Calculated properties

| compound | space group | system | method | remark | result |
|---|---|---|---|---|---|
| NbSi2 | P6222 | Ag dissolved, rich limits from the elemental reference phases or the onset of spontaneous vacancy formation, neglecting secondary compound phases | RPBE on r2SCAN geometries | the same calculation in r2SCAN missed its lab check; this route is in doubt | equilibrium activation energy Q for diffusion via Nb vacancies in the Nb-rich limit, measured from its lowest-energy site 10.33 eV; equilibrium Ea for Nb-vacancy-assisted diffusion from the ground-state site, Si-rich 6.39 eV |
| Nb2N | P-31m | K dissolved, rich limits from the elemental reference phases or the onset of spontaneous vacancy formation, neglecting secondary compound phases | optB86b-vdW on r2SCAN geometries | the same calculation in r2SCAN missed its lab check | equilibrium activation energy Q for diffusion via Nb vacancies in the Nb-rich limit, measured from its lowest-energy site 6.00 eV; equilibrium Ea for Nb-vacancy-assisted diffusion from the ground-state site, N-rich 4.43 eV |